First-principles data

B2PAs (R3m) / HSE06 / electron effective mass m*: 0.29 m_0
MgGeAs2 (P-4m2) / HSE06 (remark: doubtful: it includes the strain energy of another functional's geometry) / formation energy from the elements: -0.29 eV/atom
Ge2S2SeTe (Pm), +0.5% biaxial strain in the (100) plane / r2SCAN+D3(BJ) / lattice constant a: 6.278 Å / cell length b: 3.427 Å / lattice parameter c: 6.418 Å / ρ_calc: 5.002 g/cm³ / mean NN distance: 2.461 Å / minimum first-shell coordination distance d_min of Ge: 2.361 Å
Pd2Bi (Cmc21) / MACE-MPA-0 (machine-learned potential) / frequency of the lowest Γ-point optical mode (negative values denote imaginary frequencies): 32.40 cm-1
YbPt3B2 (P6/mmm) / HSE06 (remark: 4f levels left out) / calculated energy gap: 0.00 eV
Ba2CoAuN2 (Pmmm) / PBEsol / mean atomic volume: 19.5 Å³ per atom
In3Y3RhCuZn (P-62c) / PBEsol / near-Fermi-level density of states (DOS, window half-width ≈ 0.4 eV): 0.579 states/eV per atom
FeCo5Ga2 (I4/mmm), +1% uniaxial strain along [100] / PBEsol+DMFT / maximum PM-phase persistent d-shell moment: 2.519 μB / largest equal-time local magnetic moment of any d shell: 2.751 μB
RuN3O3I (P63mc) / rVV10 / calculated energy gap: 0.82 eV
GeBiSbSe4 (Cm) / PET-OMat-S (machine-learned potential) (remark: doubtful: it includes the strain energy of another functional's geometry) / total energy minus that of the Pm configuration in which 67% of pairs are unlike: 0.289 meV atom⁻¹
V11Co (Immm), -2.4% [001] uniaxial strain / PBEsol / near-Fermi-level density of states (DOS, window half-width ≈ 0.4 eV): 1.233 states/eV per atom / strain energy: 2.173 meV atom⁻¹ / uniaxial stress σ (positive in tension): -2.917 GPa
Rh4NiAl5 (P4/mmm), fixed Co4NiAl5 cell / MS1 / near-Fermi-level density of states (DOS, window half-width ≈ 0.2 eV): 0.331 states/eV per atom
Pd6Ag2B (Fm-3m) / SCAN / near-Fermi-level density of states (DOS, window half-width ≈ 0.2 eV): 0.393 states/eV per atom
Zr2IrCo (R-3m), fixed Ti2IrCo cell / PBEsol / Debye temperature (elastic): 240.9 K
MnTiF6 (Fm-3m) / LDA / net magnetization: 0.62 μB per atom
MAX-phase Ti2GaC, +2.4% [0001] uniaxial strain / r2SCAN / lattice constant a: 3.059 Å / lattice parameter c: 13.68 Å / ρ_calc: 5.314 g/cm³ / mean NN distance: 2.302 Å / minimum first-shell coordination distance d_min of Ga: 2.872 Å / distance from gallium to the furthest atom in its first coordination sphere: 3.059 Å; vs measured: unstrained Ti2GaC (MAX phase, P63/mmc): a = 3.07, c = 13.52 Å